Calculated properties

In2AlGaO6 (space group Cm) by r²SCAN (remark: doubtful) => hole effective mass (harmonic mean over directions) 1.577 m_e
AgCr2CuS6Sb (space group No. 5) by r²SCAN+rVV10 => hole effective mass (harmonic mean over directions) 0.893 m_e, largest atomic spin magnetic moment 2.745 Bohr magnetons
MoS4Te2W2 (space group No. 8), isolated sheet, 1L by r²SCAN+rVV10 => hole effective mass (harmonic mean over directions) 5.554 m_e
magnesium mercury sulfide MgHg2S3 (space group No. 36) by r²SCAN => hole effective mass (harmonic mean over directions) 0.396 m_e
rhombohedral LaGaO3 (space group R-3c) by LDA => hole effective mass (harmonic mean over directions) 1.290 m_e
GeSSe (space group No. 14) by rev-vdW-DF2 (remark: doubtful) => hole effective mass (harmonic mean over directions) 0.728 m_e
barium lead oxide Ba3PbO4 (space group No. 38) by rSCAN => hole effective mass (harmonic mean over directions) 0.430 m_e
strontium magnesium tin nitride SrMg3SnN4 (space group No. 8) by r²SCAN (remark: doubtful) => hole effective mass (harmonic mean over directions) 1.193 m_e
sodium tantalum nitride NaTaN2 (space group No. 122) by r²SCAN+D3(BJ)-ATM => hole effective mass (harmonic mean over directions) 1.511 m_e
lead zinc telluride PbZnTe2 (space group No. 160) by N12 => hole effective mass (harmonic mean over directions) 0.437 m_e
CoRh3As4P4 (space group P1) by optPBE-vdW => hole effective mass (harmonic mean over directions) 0.237 m_e, median of the optical transition energies 2.741 eV
cadmium zinc sulfide CdZnS2 (space group No. 8) by PBEsol+D3(BJ) => hole effective mass (harmonic mean over directions) 0.447 m_e
CrO5P (space group No. 85) by r²SCAN+rVV10 (remark: doubtful) => hole effective mass (harmonic mean over directions) 4.695 m_e
Cl2F2La2Se (space group No. 166), isolated sheet, 1L by vdW-DF2 => hole effective mass (harmonic mean over directions) 0.710 m_e
Cu4Mg2TiSnS2Te6 (space group Cm) by PBEsol => hole effective mass (harmonic mean over directions) 0.271 m_e, enthalpy of mixing ΔH_mix from the Cm end members Cu2MgSnSTe3 and Cu2MgTiSTe3 2.565 meV atom⁻¹
scandium selenide ScSe2 (space group No. 2), isolated sheet, 1L by r²SCAN (remark: doubtful) => hole effective mass (harmonic mean over directions) 0.877 m_e
AtNTh (space group No. 129) by optB86b-vdW => hole effective mass (harmonic mean over directions) 0.414 m_e
AsPSb2Sr6 (space group No. 25) by PBEsol+D3 => hole effective mass (harmonic mean over directions) 0.716 m_e, ω_max(Γ) of the simulation cell 235.7 cm-1
Hf4ZrS4Se6 (space group Cm) by optB88-vdW => hole effective mass (harmonic mean over directions) 0.282 m_e
AsBeMgP3Si2 (space group No. 1) by r²SCAN => hole effective mass (harmonic mean over directions) 0.363 m_e, VRH shear modulus G 49.91 GPa, Young's modulus E in the Hill approximation 125.2 GPa, enthalpy of mixing ΔH_mix from the I-4 end members MgBeSi2As4 and MgBeSi2P4 3.253 meV atom⁻¹, Poisson's ratio (Voigt–Reuss–Hill average) 0.254, speed of sound (longitudinal, polycrystalline) 7.397 km/s
scandium hafnium tantalum oxide ScHfTaO6 (space group No. 102) by LDA => hole effective mass (harmonic mean over directions) 1.971 m_e
BaO6SnSrTi (space group No. 216) by LDA (remark: doubtful) => hole effective mass (harmonic mean over directions) 1.080 m_e
intermetallic Li4SrBi2 (space group No. 166) by r²SCAN => hole effective mass (harmonic mean over directions) 0.222 m_e
cesium nickel bromide Cs2NiBr5 (space group No. 107) by r²SCAN+rVV10 => hole effective mass (harmonic mean over directions) 1.343 m_e, largest atomic spin magnetic moment 0.908 Bohr magnetons
HfSSe (space group No. 12), isolated sheet, 3-layer slab by LDA => hole effective mass (harmonic mean over directions) 0.182 m_e
Ga2AlN2P (space group Imm2) by r²SCAN+SOC => hole effective mass (harmonic mean over directions) 0.436 m_e
AuTlBr4 (space group C2/m) by r²SCAN (remark: doubtful) => hole effective mass (harmonic mean over directions) 1.228 m_e
As2Ca4CdMgP2 (space group No. 8) by vdW-DF => hole effective mass (harmonic mean over directions) 0.456 m_e
BrCl3I4Zr4 (space group No. 1) by LDA (remark: doubtful: the gap is so narrow that the bands may be inverted) => hole effective mass (harmonic mean over directions) 0.932 m_e
Cl2MnO2Sn2 (space group No. 12) by HSE06 (remark: not the ground state) => hole effective mass (harmonic mean over directions) 1.252 m_e, largest atomic spin magnetic moment 4.341 Bohr magnetons
scandium gallium nitride Sc5Ga2N7 (space group No. 12) by r²SCAN+SOC => hole effective mass (harmonic mean over directions) 0.442 m_e
GeSeTe3Zr (space group No. 36) by r²SCAN+D3(BJ)-ATM => hole effective mass (harmonic mean over directions) 0.638 m_e